Computed values

PBEsol run on (100) N₄VW₃ surface (space group Imm2, no. 44), 7.1 Å film finished: surface energy = 2.49 J m⁻²
r2SCAN+SOC run on Cd₂HgS₃ (space group Cm, no. 8), chlorine-for-sulfur substitution (site 2 of 6), 1 in 18 (remark: doubtful: it includes the strain energy of another functional's geometry) finished: substitutional energy = 0.27 eV
HSE06 run on C₃CaMg (space group Pmn2₁, no. 31) (remark: doubtful: the cell and its end members may not have kept one structure) finished: E_mix (ref. Mg₂C₃ and Ca₂C₃, both Pnnm) = 27.7 meV atom⁻¹
r2SCAN run on GaSn₃Sr₂Zn₄ (space group P4̄m2, no. 115), antimony-for-tin substitution (4-fold site), 1 in 12 finished: density of states N(E) averaged over approximately EF ± 0.4 eV = 0.228 states/eV per atom
PBEsol+DMFT run on ScMnGe (space group P31m), neutral Sc vacancy, 27-atom cell finished: highest long-lived on-site d-electron moment in the paramagnetic (PM) phase = 3.424 μ_B, instantaneous d-shell moment (maximum over sites) = 3.597 μ_B
PBEsol run on CoLa₂MgO₆ (space group R3̄, no. 148), iridium-for-cobalt substitution, 1 in 4 finished: substitutional energy = 0.60 eV
PBEsol run on MgPd₈Pt₂ (space group P1̄, no. 2), neutral palladium-on-platinum antisite, 33-atom cell finished: density of states N(E) averaged over approximately EF ± 0.4 eV = 1.293 states/eV per atom
SG4 run on AsCsZn (space group C2/m, no. 12) finished: calculated widest DOS gap near the Fermi level EF = 0.946 eV, calculated energy of the lowest unoccupied state relative to the highest occupied state = 0.946 eV
r2SCAN+D3(BJ)-ATM run on V₂W (space group I4/mmm, no. 139), neutral vanadium-site vacancy, 27-atom cell finished: density of states N(E) averaged over approximately EF ± 0.4 eV = 1.183 states/eV per atom
HSE06 run on Cs₂F₆Hg (space group Fm3̄m, no. 225) (remark: doubtful: the cells may be in different spin or electronic states, so their differences needn't come from the stated change) finished: density of states N(E) averaged over approximately EF ± 0.2 eV = 1.040 states/eV per atom
r2SCAN+D3(BJ)+SOC run on CdHg₂S₃ (space group Cc, no. 9) (remark: doubtful: it includes the strain energy of another functional's geometry) finished: formation enthalpy = -0.47 eV per atom
GAM run on 9M-BaIrO₃ finished: density of states N(E) averaged over approximately EF ± 0.4 eV = 0.450 states/eV per atom, spin polarization near EF = -26.43 %, highest spin magnetic moment among all atomic sites = 0.649 μ_B
r2SCAN+rVV10 run on NbRu₅Si₄ (space group P4/mmm, no. 123) (remark: doubtful) finished: density of states N(E) averaged over approximately EF ± 0.2 eV = 0.338 states/eV per atom
HSE06 run on (001) KMnO₄ surface (space group Pnma, no. 62), 11.1 Å film finished: mean NN distance = 1.779 Å, slab thickness between the outermost nuclei = 10.68 Å, min. internuclear distance = 1.562 Å
DD-r2SCANH run on In₂O₅Ti (space group Cmcm, no. 63), neutral oxygen-site vacancy (4-fold site), 32-atom cell finished: calculated widest DOS gap near the Fermi level EF = 3.260 eV, calculated energy of the lowest unoccupied state relative to the highest occupied state = 3.260 eV
vdW-DF-C09 run on NbRu₂Zr (space group Fm3̄m, no. 225) (remark: doubtful: it includes the strain energy of another functional's geometry) finished: formation enthalpy = -0.40 eV per atom
LDA run on ordered Sn₀.₄Si₀.₆ (space group Cm, no. 8), neutral interstitial hydrogen, 30-atom cell, Si-rich (remark: doubtful: it includes the strain energy of another functional's geometry) finished: energy of formation = 0.78 eV
PBEsol run on InOY₃ (space group P6₃/mmc, no. 194), neutral interstitial hydrogen, 30-atom cell finished: density of states N(E) averaged over approximately EF ± 0.4 eV = 0.740 states/eV per atom
r2SCAN+rVV10 run on rhombohedral CrI₃, 2D slab, 1 layer finished: total magnetic moment per atom = 0.75 μB per atom
HSE06 run on ordered In₀.₂Ga₀.₈As₀.₄Sb₀.₆ (space group R3m, no. 160), selenium-for-antimony substitution (site 3 of 3), 1 in 9 (remark: doubtful: it includes the strain energy of another functional's geometry) finished: substitutional energy = 0.20 eV
HSEsol run on AgCu₆Pt (space group P4/mmm, no. 123) finished: density of states N(E) averaged over approximately EF ± 0.4 eV = 0.180 states/eV per atom
r2SCAN run on ordered In₀.₃₇₅Ga₀.₃₇₅Al₀.₂₅P (space group Pm, no. 6), germanium-for-gallium substitution (site 1 of 3), 1 in 6 finished: cell length a = 6.973 Å, unit-cell edge length b = 3.974 Å, cell parameter along the c axis = 13.15 Å, average distance from the dopant site to its 4 nearest neighbors = 2.417 Å, volumetric strain based on volume per atom = 0.428 %
rSCAN run on AlBN₂ (space group P3m1, no. 156), silicon-for-boron substitution, 1 in 9 finished: cell spin magnetic moment = 1 μ_B, highest spin magnetic moment among all atomic sites = 0.097 μ_B
HSE06 run on SeTi (space group P6̄m2, no. 187) finished: calculated electronic band gap = 0.00 eV